crystal  case  theory  remark  result
bilayer of H-MoSeTe (Se-Mo-Te from the bottom) on H-MoSeTe (Te-Mo-Se from the bottom) in AbA AcA stacking  sites lettered from the bottom, anions in capitals  optB86b-vdW  not checked against measurements; sensitive to the choice of valence shells  stacking energy relative to AbA BaB 80.54 meV per unit cell; vertical separation between the closest atomic planes of neighboring layers 3.730 Å
bilayer of H-WSTe (S-W-Te from the bottom) in AbA CbC stacking  sites lettered from the bottom, anions in capitals  HSE06-D3(BJ) on r²SCAN+rVV10 geometries  not checked against measurements; sensitive to the layer spacing, which this method didn't relax  stacking energy relative to AbA BaB 41.45 meV per unit cell